{"compound": "tetragonal CrAu12In3", "space_group": "P4/mmm", "system": "neutral Au vacancy (site 4 of 5), 32-atom cell", "method": "PBEsol", "density of states within about 0.4 eV of the Fermi level [states/eV per atom]": 0.389, "spin polarisation near the Fermi level [%]": 3.04, "net spin moment of the cell [μB]": 8.489, "largest spin moment on one atom [μB]": 3.765}
{"compound": "LaRhAl11", "space_group": "P-1", "system": "neutral La-on-Al antisite (next to 12 Al, 1 La and 1 Rh), 26-atom cell, from the pure elements", "method": "r²SCAN+rVV10", "remark": "doubtful: it includes the strain energy of another functional's geometry", "formation energy [eV]": 0.50}
{"compound": "Y6NiI10", "space_group": "P-1", "system": "Ti substituting for Y (site 1 of 3), 1 in 12", "method": "PBEsol", "net spin moment of the cell [μB]": 1, "largest spin moment on one atom [μB]": 0.769}
{"compound": "trigonal Ta2WSe4Te2", "space_group": "P3m1", "system": "neutral Te vacancy (site 2 of 2), 36-atom cell, from the pure elements", "method": "r²SCAN+rVV10", "remark": "doubtful: the cells may differ in a second way, such as a distortion that only some of them made, so their differences needn't come from the stated change", "formation energy [eV]": 2.39}